Simulation summary

Crystal  Symmetry  System  experiment  Method  Remark  Result
intermetallic MgYAu₂Hg₂  P3̄m1  -  -  HSE  -  formation enthalpy -0.5 eV/atom
magnesium silver tin sulfide (MgAg₂SnS₄)  I4̄2m  -  -  vdW-DF2  -  formation enthalpy -0.8 eV/atom
CdIn₂SiN₄  I4̄2m  -  -  HSEsol  -  cell volume per atom 13 Å³ per atom
Sn3GeSi  R3m  +1.8% shear strain between [1-100] and [0001]  -  HISS  -  theoretical smallest valence-to-conduction band gap at the same k-point 0.279 eV; energy relative to the unstrained structure 1.099 meV/atom; tangential stress 0.666 GPa
InHOSe  P2₁/m  -  -  r2SCAN+D3(BJ)  doubtful: it includes the strain energy of another functional's geometry  formation enthalpy -1.1 eV/atom
ordered Mg₀.₂Cd₀.₄Zn₀.₄S  Imm2  +1% equibiaxial strain in (001)  -  r²SCAN  -  lowest zone-centre optic mode frequency (negative when imaginary) 44.63 cm-1
intermetallic Ti₃Zn₂In  P4/mmm  -  -  r2SCAN+SOC  -  density of states within about 0.2 eV of the Fermi energy 1.007 states/eV per atom
intermetallic MnCo₄Tl₂In  Pmmm  -  -  GGA-PBEsol  doubtful  density of states within about 0.2 eV of the Fermi energy 0.873 states/eV per atom; spin polarisation in the vicinity of the Fermi level -3.28 %
ordered In₂Se₂.₅S₀.₅  Cm  +1.2% strain applied along the [010] axis  -  r2SCANh  -  theoretical smallest valence-to-conduction band gap at the same k-point 1.432 eV
Ir6Pb5Ge  R32  -  -  r²SCAN  -  formation enthalpy 0.1 eV/atom
ordered Si₀.₃₇₅Ge₀.₆₂₅  Amm2  -  -  HSE  -  theoretical smallest valence-to-conduction band gap at the same k-point 1.019 eV
TiVC2  R3m  -  -  r²SCAN  without LO-TO splitting  ω_max(Γ) 706 cm-1
titanium silver indium nitride (Ti₄AgInN₂)  P6̄m2  -  -  MGGAC  -  density of states within about 0.2 eV of the Fermi energy 0.519 states/eV per atom
ordered MgSe₀.₈Te₀.₂  R3m  -  -  PET-OMat-S (machine-learned potential)  -  formation enthalpy -1.2 eV/atom
chalcopyrite CuBSe₂  -  -  -  r2SCAN0  -  cell volume per atom 17 Å³ per atom
NbMo3Pd8  C2/m  -  -  AM05  -  formation enthalpy -0.2 eV/atom
chalcopyrite silver gallium disulfide  -  -1.5% equibiaxial strain in (110)  unstrained AgGaS2 (I-42d): band gap = 2.62 eV (298 K)  r²SCAN  -  theoretical smallest valence-to-conduction band gap at the same k-point 1.629 eV
gallium bismuth arsenide (Ga₄Bi₃As)  R3m  -  -  r²SCAN  -  density of states within about 0.2 eV of the Fermi energy 0.076 states/eV per atom
KNaAsH  P3m1  -  -  r²SCAN  -  conduction-band effective mass 0.25 m_0
In₆N₂P₃As  P3m1  -  -  HSE  -  cell volume per atom 22 Å³ per atom
intermetallic Ta₂Mn  I4/mcm  -  -  GGA-PBEsol  -  c13 196.5 GPa; c33 244.4 GPa; c44 41.36 GPa; frequency of the highest optical mode at Γ in the computed cell 247.0 cm-1; largest on-site spin moment 0.219 Bohr magnetons; Hill-averaged Poisson ratio 0.406
intermetallic TiPd₂  I4/mmm  -3% strain applied along the [001] axis  -  MEAM (force field)  -  lowest zone-centre optic mode frequency (negative when imaginary) 170.0 cm-1
LaPtGe₂Sn  I4mm  -  -  r²SCAN  -  lowest zone-centre optic mode frequency (negative when imaginary) 60.23 cm-1
intermetallic Nb₃IrPd₂  P4/mmm  -  -  PET-OMat-S (machine-learned potential)  -  lowest zone-centre optic mode frequency (negative when imaginary) 69.26 cm-1